DFT results

Formula	Case	Functional	Remark	Result
amorphous SiO2 with 4.1 OH per nm²	reaction O-H* + HfCl4 → O-HfCl3* + HCl at a full inhibitor layer of (dimethylamino)dimethyl(octyl)silane (bound by SiMe2(nOct)(NMe2) + H* → SiC10H23* + C2H7N; 2.8 per nm²), less one molecule per cell,, 1.45 nm² cell, gas at 10 Pa	transition-state theory on rev-vdW-DF2//r²SCAN+rVV10	not checked against measurements; an unconfirmed saddle; one patch of a glass that a learned potential made; the reference layer relaxed to a lower form; the slab has a lower form; with estimated vibrations	Arrhenius activation energy at 250 °C, relative to the adsorbed state 0.82 eV; common logarithm of the forward reaction rate coefficient (per second, from the adsorbed state) at 250 °C 5.2; base-10 logarithm of the reverse rate coefficient in s⁻¹ at 250 °C 12.2; log10 γ (γ = reaction probability per collision) at 250 °C -5.3
bare TiN(100)	MoCl5 adsorbed on a full inhibitor layer of trichloro(propyl)silane (bound by Si(nPr)Cl3 → SiC3H7Cl2* + Cl*; 1.7 per nm²), 1.78 nm² cell	transition-state theory on r²SCAN+rVV10	not checked against measurements; with estimated vibrations	molecular desorption activation energy from the local Arrhenius slope at 400 °C 3.27 eV; log10(k_des/s⁻¹) for molecular desorption at 250 °C -12.2; log10(k_des/s⁻¹) for molecular desorption at 400 °C -5.2; log10(k_des/s⁻¹) for molecular desorption at 550 °C -0.7